Simulation summary

Compound & Theory & Remark & Result \\
\hline
Im-3m Mo(100) on Fm-3m TaN(100) & r2SCAN+rVV10 & - & work of separation 5.67 J/m^2; minimum interfacial distance 2.15 Å; contact potential across the interface 0.784 eV \\
Y$_3$Ge$_5$ contact to GaAs(001) & r2SCAN with HSE06 band edges & this method failed a lab check: a barrier's change between two contacts on one III–V crystal; this method failed a lab check: a barrier's change between two nitrides or other such compounds on Si or Ge & E$_c$ − E$_F$ at the interface 0.284 eV; E$_F$ − E$_v$ at the interface 0.942 eV \\